With r2SCAN meta-GGA, we obtain for a sheet of ordered InSe0.5S0.5 a hole mass (harmonic mean over directions) of 3.734 m_e.

Calculations on Sn2SiGeO8 (Pmmm, #47) with r2SCAN meta-GGA yield a calculated band gap of 2.29 eV.